DFT results

| crystal | symmetry | method | result |
|---|---|---|---|
| Sc6In2ON | Fm-3m | r2SCAN meta-GGA | K_0 108 GPa |
| Fe-Pt-Cu compound FePt12Cu3 | P4/mmm | r2SCAN meta-GGA | net magnetization 0.30 μB/atom |
| Li3Sc3TiSe8 | R-3m | r2SCAN + spin-orbit coupling | valence-band spin-orbit splitting Δ_SO 0.43 eV; valence-band spin splitting Δ_v 0.00 meV; valence-band spin-splitting strength α_v 0.00 eV Å; spin-orbit-induced spin splitting in the conduction band 0.00 meV; conduction-band spin-splitting coefficient α 0.00 eV Å |
| zirconium zinc arsenide (Zr2ZnAs) | Amm2 | r2SCAN meta-GGA | average partial charge on zirconium by Bader partitioning 1.30 e; average partial charge on zinc by Bader partitioning -0.98 e; average partial charge on arsenic by Bader partitioning -1.63 e |
| Mn-Co-Ru compound Mn2CoRu | Imm2 | r2SCAN meta-GGA | average partial charge on manganese by Bader partitioning 0.50 e; average partial charge on cobalt by Bader partitioning -0.19 e; average partial charge on ruthenium by Bader partitioning -0.81 e |
| Mn2P4O13 | P2_1/c | r2SCAN+U | energy above hull (E_hull) 10 meV per atom; density ρ 3.13 g/cm^3 |
| C12H14N2O5 | P-1 | r2SCAN+rVV10 | Bader volume averaged over C sites 8.6 Å^3; Bader volume averaged over H sites 5.6 Å^3; Bader volume averaged over O sites 16.9 Å^3; Bader volume averaged over N sites 10.6 Å^3 |
| CaCoPN | P4/nmm | r2SCAN meta-GGA | average partial charge on calcium by Bader partitioning 1.49 e; average partial charge on cobalt by Bader partitioning 0.04 e; average partial charge on phosphorus by Bader partitioning 0.51 e; average partial charge on nitrogen by Bader partitioning -2.04 e |